1. Al1 Li1 Pt1 Zr1 (F4̄3m): DFT-r2SCAN magnetic moment 0.00 μ_B/atom
2. Na1 Pb2 Sb1 Te4 (Cmmm): DFT-HSE06 computed min. direct gap 1.17 eV
3. As1 Pt1 Tl1 (P2₁3): DFT-r2SCAN enthalpy of formation -0.22 eV/atom
4. CaAl2P2 (P63/mmc): DFT-r2SCAN atomic volume 21.3 A^3/atom
5. C1 Cs1 N1 Se1 (P4mm): r2SCAN+rVV10 atomic volume 29.3 A^3/atom
6. In1 Pd1 Tb1 (P6̄2m): DFT-r2SCAN density 9.66 g/cm3, energy relative to competing phases -37 meV per atom, density of states at the Fermi energy 0.77 per eV per atom
7. Rb2CrCl6 (I4/mmm): r2SCAN+rVV10 enthalpy of formation -1.79 eV/atom
8. Cs1 Nb3 Sn5 (P6/mmm): DFT-r2SCAN transport spin polarisation P_t (negative for minority spin) 0.0 %, minimum directional plasma frequency 1.34 eV, maximum directional plasma frequency ω_p,max 4.45 eV, ρλ 21.3 10⁻¹⁶ Ω m², resistivity–mean free path product along the most favorable axis 14.9 10⁻¹⁶ Ω m², highest ρλ among the transport axes 155.3 10⁻¹⁶ Ω m²
9. Bi1 Ca2 Na1 Sn2 (P4mm), no spin: DFT-r2SCAN atomic volume 28.2 A^3/atom
10. Ba2 Cu1 O4 Sc1 (P4/mmm): DFT-r2SCAN dominant Raman peak position (shifts > 50 cm⁻¹) 147 cm^-1, Raman efficiency of the most intense line above 50 cm⁻¹ 81.3 10⁻⁹ per cm and steradian, total Raman scattering efficiency above 50 cm⁻¹ (excluding LO modes) 138.9 10⁻⁹ per cm and steradian, area of the strongest Raman peak normalized to the total area above 50 cm⁻¹ (LO phonons omitted) 59 %, highest Γ-point phonon frequency without LO–TO splitting 683 cm^-1
11. Ac1 Bi1 O8 Sb2 (P2): DFT-r2SCAN magnetic moment 0.00 μ_B/atom
12. Hg4 Pd1 (Im3̄m): r2SCAN, for the best-conducting or the mean polarisation lowest plasmon energy ħω_p (highest-conductivity or averaged polarization) 8.69 eV